Computed values

- copper dialuminide (I4/mcm, No. 140), copper-site vanadium: optB86b-vdW on r2SCAN geometries atomic magnetic moment of vanadium 0.83 μ_B